the decomposition of surface-bound (CH3)2NNH2 to surface-bound CH3N(CH2)NH2 and H on Mo(110) with 1.7 coadsorbed C6H6 per nm² (1.75 nm² cell) was studied in RPBE//rev-vdW-DF2 (remark: the clean surface's cell may differ in width), where its energy of the transition state less that on the clean surface, both relative to the gas equals 0.51 eV. The vacancy-Ca pair (VO–CaZr) in baddeleyite (zirconium dioxide) (in its lowest form at each charge) was studied in DD-r²SCAN (remark: not checked against measurements), where its lowest principal value of the elastic dipole (positive if it expands the crystal) (charge -2, Fermi level at the valence band top) equals 5.7 eV, its middle principal value of the elastic dipole (positive if it expands the crystal) (charge -2, Fermi level at the valence band top) equals 6.4 eV and its highest principal value of the elastic dipole (positive if it expands the crystal) (charge -2, Fermi level at the valence band top) equals 14.9 eV. Within DFT (PBEsol), a-Mo60Si15C25 (melt-quenched) (remark: some light atoms bonded to each other; a learned potential made the glass) is found to have a shortest distance from Si to the nearest Si of 2.30 Å, a shortest distance from Si to the nearest C of 1.83 Å, a shortest distance from Si to the nearest Mo of 2.36 Å, a shortest distance from C to the nearest C of 1.43 Å, a shortest distance from C to the nearest Mo of 1.95 Å and a shortest distance from Mo to the nearest Mo of 2.53 Å. Within r²SCAN+rVV10, the etch step *Ga + *SbH2 + HBr(g) → *Ga-Br + SbH3(g) (HBr turning SbH2 into SbH3; once the site has reacted with 2 HBr) on unpassivated GaSb(110) surface (1.58 nm² cell) (remark: its k-points omit Γ, so the gap may be too wide) is found to have a highest occupied level of the slab (before the step, relative to vacuum) of -5.47 eV, a lowest unoccupied level of the slab (before the step, relative to vacuum) of -4.16 eV, a highest occupied level of the slab (after the step, with any gaseous product gone, relative to vacuum) of -5.75 eV and a lowest unoccupied level of the slab (after the step, with any gaseous product gone, relative to vacuum) of -4.50 eV. Within rev-vdW-DF2, the HfSSe-on-HfS2 bilayer, AbC CbA stacked, with the HfSSe layer ordered Se-Hf-S upward (sites lettered from the bottom, anions in capitals, strained to a common lattice) (remark: not checked against measurements) is found to have an electrostatic potential step (vacuum above minus below) of 45.9 mV. Within HSE06 ΔSCF on r²SCAN geometries, a Ga atom (with a share of the trapped electrons; neighbours O at 1.80, 1.85 and 1.86 Å; nearest metal In at 2.63 Å; 3.66 Å from the defect) at interstitial H (charge -1; as a hydroxyl; nearest metals In at 2.6 Å, In at 2.6 Å, In at 2.6 Å, Ga at 2.8 Å and In at 2.9 Å) in amorphous In-Ga oxide (In:Ga = 2:1) (remark: not checked against measurements; a learned potential made the glass; it may ionize in a larger cell; metals trap two of the electrons, and in HSE06 such forms are almost never as stable as charge +1; without the cell's charged background, about 0.2 eV higher per unit of positive charge) is found to have a core-level Ga 2p binding-energy shift (relative to its element's mean in the defect-free film) of -0.60 eV. The reaction Si-O + HCl → Si-Cl + H-O of one molecule with one Si-O bond in amorphous SiOCN with 11% H (modelled as Si40O40N18C10H14) (at one 1.62 Å bond picked as typical, with the attacked Si bonded to 3 O and 1 N, and the leaving O to 2 Si at an angle of 120° to the bond) was studied in r²SCAN+rVV10 (remark: this method missed its lab check on reaction energies; the glass is a bond-switching model; the attacked bond doesn't fully break), where its reaction energy (from the free gas and the empty glass, negative if favourable) equals 1.44 eV. Within r²SCAN+rVV10, the band of the umbrella of CH3 bonded to Pt (2 modes per cell) at the reacting site after the step Pt(MeCp)Me3 → Pt(MeCp)Me2* + Me* on bare Ir(111) (1.0 nm² cell) (remark: such values missed their lab check in r2SCAN+rVV10; other bonds also changed, which the equation doesn't show; the product may have lower forms) is found to have a harmonic wavenumber of the band's lowest mode of 1185 cm-1 and a harmonic wavenumber of the band's highest mode of 1215 cm-1. a shorted capacitor of wurtzite Al0.67Sc0.33N (0001) on Pt(111) and under Nb-ended NbN(111) (8 cation planes thick, ordered alloy with zigzag chains of the rarer cation, fcc Pt and rock-salt NbN strained to fit the film, abrupt single-domain model, polarized toward the top interface) was studied in r²SCAN+rVV10 (remark: not checked against measurements; the top electrode is strained by up to 5.0%), where its out-of-plane strain in the film's middle (relative to the bulk at the same in-plane lattice) equals -1.2 %. Within r²SCAN on r²SCAN+rVV10 geometries, a Co atom (bonded to 5 C, and to 2 Al and 2 Ru of the surface) of intact adsorbed CoCp2 on bare RuAl(110) (coverage 1.00 per nm²) (remark: partly dissociated, with a bond stretched by over 18%; may be in another magnetic state; at best metastable, as a reacted form is lower) is found to have a Bader charge of Co (ground state) of -0.07 e, a Bader charge of Co (with the core hole, counting its charge) of -0.06 e and an adsorbate's gain of Bader electrons with the core hole (which overstates the charge transfer) of 0.90. Within DFT (r2SCAN), a (111) slab of gallium(III) oxide (Ga2O3) (C2/m) (β-gallia-type structure, axes b < c < a, β = 104°, 17.9 Å slab, relaxed in the 1×1 cell, cut between atomic planes 1.16 Å apart, with O outermost on both sides) (remark: a lower structure may be missing; may be a surface state) is found to have a depth of the highest filled level below the vacuum level (the lower of its 2 distinct values) of 6.74 eV and a depth of the highest filled level below the vacuum level (the higher of its 2 distinct values) of 7.00 eV. S_i migration in tantalum monocarbide (TaC) (Fm-3m) (at rest S takes a site of C and pushes that atom out) was studied in PBEsol + harmonic transition-state theory on rescaled r²SCAN geometries and vibrations (remark: not checked against measurements; the small cell strains the interstitial, raising its energy; the small cell strains the saddle, raising its energy; most of the impurity would be trapped at vacancies, so a measured diffusivity would be lower), where its log10 of the diffusivity in m²/s (100 °C) equals -44.4, its log10 of the diffusivity in m²/s (400 °C) equals -27.8, its log10 of the diffusivity in m²/s (800 °C) equals -20.2, its activation energy of diffusion (Arrhenius slope at 400 °C) equals 2.75 eV and its log10 of the diffusion prefactor D0 in m²/s (400 °C) equals -7.3.